First-principles data

Task: estimate the OFR2 result for carbon dioxide-III [No. 64] (pressure: 4 GPa).
Answer: electron band mass 0.75 m_e

Q: What does DFT-PBEsol give for Al4ScN5 [No. 44] (remark: without LO-TO splitting)?
A: The maximum zone-center phonon frequency (no LO-TO splitting) is 771 cm-1.

Task: estimate the DFT (LDA) result for CoIrMn6 [No. 123].
Answer: density of states within about 0.2 eV of the Fermi energy 1.352 states/eV per atom

Task: estimate the DFT-r2SCAN result for MgGaInO4 [No. 160] (biaxially strained by -0.8% in the (0001) plane) (remark: doubtful).
Answer: directional harmonic mean hole mass ⟨1/mh*⟩⁻¹ 2.712 m_e